Simulation summary

r²SCAN+U gives LuUF8 (space group P-42m, #111) (remark: the magnetic order is undecided) a total magnetic moment per atom of 0.10 μB per atom.